r2SCAN meta-GGA run on GaAs (I-4m2), neutral As vacancy, under -3% of biaxial strain in the (001) plane, 32-atom cell, As-rich (remark: doubtful: it includes the strain energy of another functional's geometry) finished: energy of formation = 3.1 eV